The (001) surface of Ru5PdGa6 (space group Immm) (12.7 Å film) was studied in DFT-PBEsol, where its work function equals 4.87 eV. the (110) BaCa4Zn surface (space group P4/mmm, No. 123) (8.1 Å film) was studied in PET-OMAD-S (machine-learned potential), where its surface energy equals 0.40 J/m². Zn_Si in SrAl3Si (space group I4mm, No. 107) (1 in 5) was studied in DFT-PBEsol, where its density of states within about 0.4 eV of the Fermi level equals 0.367 states/eV per atom. Cr_Mn in θ-manganese mononitride (1 in 16) was studied in DFT-r2SCAN, where its density of states within about 0.4 eV of the Fermi level equals 0.306 states/eV per atom, its spin polarisation near the Fermi level equals -2.47 %, its net spin moment of the cell equals 0.661 μB and its largest spin moment on one atom equals 3.499 μB. Within DFT-PBEsol, the (110) V3Rh2Pt surface (space group P4/mmm, No. 123) (5.7 Å film) is found to have a surface energy of 2.91 J/m². V_Mn^0 in Mn2RuC6N6 (space group P-31m, No. 162) (30-atom cell) was studied in DFT-PBEsol, where its net spin moment of the cell equals 3 μB and its largest spin moment on one atom equals 4.186 μB. Au_Al in B2 IrAl (space group Pm-3m, No. 221) (1 in 16) was studied in r2SCAN+D3(BJ)-ATM, where its substitution energy equals 3.31 eV. the (010) Ca2ZrO4 surface (space group Pbam, No. 55) (9.8 Å film) was studied in SCAN+rVV10, where its electron affinity equals 1.33 eV.